Q: What does RPBE ΔSCF on r2SCAN+rVV10 geometries give for a surface Ir atom (bonded to 9 Ir, and to W of the adsorbate; level with the adsorbate-free surface's top heavy atom) beside intact adsorbed WOCl4 on bare Ir(111) (coverage 0.98 per nm²) (remark: its lab check passed, but had no case like this; partly dissociated, with a bond stretched by over 18%; at best metastable, as a reacted form is lower)?
A: The core-level Ir 4f7/2 binding energy (from the Fermi level, calibrated to one measured line) is 60.54 eV and the core-level Ir 4f7/2 binding-energy shift (relative to the substrate's own line) is -0.27 eV.